DFT results

r2SCAN with HSE06 band edges run on B6 O18 Sr7 Zr1 in R-3, No. 148, Dy_Sr center, Wyckoff position 3a at (0, 0, 0), chemical potentials most favourable to the defect (remark: further charges may be stable) finished: formation energy with Fermi level in mid gap = -0.73 eV
r2SCAN with HSE06 band edges run on S2 Sr1 in I4/mcm, No. 140, P_S center, growth conditions giving the lowest defect formation energy (remark: further charges may be stable) finished: formation energy with Fermi level in mid gap = 3.05 eV
r2SCAN with HSE06 band edges run on Al1 Ge1 O3 in P-31m, No. 162, S_O center, growth conditions giving the lowest defect formation energy (remark: further charges may be stable) finished: formation energy with Fermi level in mid gap = 1.85 eV
r2SCAN with HSE06 band edges run on chalcopyrite ZnSiAs2 in I-42d, interstitial H, in the growth that favours it most finished: formation energy with Fermi level in mid gap = 1.84 eV